a-PtAl₂, melt-and-quench method | GGA-PBEsol (remark: a learned potential made the glass) | min. Pt–Pt NN distance 2.71 Å | shortest Pt–Al nearest-neighbor distance 2.36 Å | min. Al–Al NN distance 2.54 Å